Simulation summary

According to HSE, a Zr-on-Ni substitution (ZrNi) in L12 Ni$_{3}$Sn [Pm$\bar{3}$m, no. 221] (1 in 24) has an average DOS within approximately ±0.4 eV of the Fermi level of 0.376 states/eV per atom. According to SG4, Ta$_{2}$MoZn [P4/mmm, no. 123] has an average DOS within approximately ±0.4 eV of the Fermi level of 0.489 states/eV per atom. According to GGA-PBEsol, a neutral Sc antisite on the Y site (ScY) in YScInAl [P4mm, no. 99] (32-atom cell) has an average DOS within approximately ±0.4 eV of the Fermi level of 0.619 states/eV per atom. At the HSE level, a Se-on-S substitution (SeS) in PtRh$_{2}$S$_{4}$ [I4$_{1}$/amd, no. 141] (1 in 16) shows an average DOS within approximately ±0.4 eV of the Fermi level of 0.407 states/eV per atom. At the DFT-LDA level, K substituting for Ba in BaTaSe3 [P63/mmc] (1 in 6) shows an average DOS within approximately ±0.4 eV of the Fermi level of 0.301 states/eV per atom. According to TM, a neutral Nb vacancy (VNb) in ordered Ta$_{0.8}$Nb$_{0.2}$ [I4/m, no. 87] (25-atom cell) has an average DOS within approximately ±0.4 eV of the Fermi level of 1.277 states/eV per atom. At the r²SCAN-L level, W$_{3}$O$_{8}$ [P2/c, no. 13] shows an average DOS within approximately ±0.4 eV of the Fermi level of 0.422 states/eV per atom. At the HSE level, a Mn-on-Cu substitution (MnCu) in Ru$_{3}$CuAl$_{6}$ [C2, no. 5] (1 in 4) shows an average DOS within approximately ±0.4 eV of the Fermi level of 0.236 states/eV per atom. At the MGGAC level, a neutral Sn antisite on the Au site (SnAu) (site 3 of 3) in Pd$_{7}$Au$_{6}$Sn$_{3}$ [P4/mmm, no. 123] (32-atom cell) shows an average DOS within approximately ±0.4 eV of the Fermi level of 0.331 states/eV per atom. At the HSE level, a B-on-C substitution (BC) in Hf$_{2}$CN [R3m, no. 160] (1 in 7) shows an average DOS within approximately ±0.4 eV of the Fermi level of 0.274 states/eV per atom. At the r²SCAN+rVV10 level, a Fe-on-Rh substitution (Fe$_{Rh}$) in V$_{6}$RhGa [Pm$\bar{3}$, no. 200] (1 in 4) shows an average DOS within approximately ±0.4 eV of the Fermi level of 0.961 states/eV per atom. At the HSE level, a neutral In vacancy (VIn) (site 1 of 3) in Mg$_{2}$In$_{5}$Bi [Pbam, no. 55] (32-atom cell) shows an average DOS within approximately ±0.4 eV of the Fermi level of 0.404 states/eV per atom.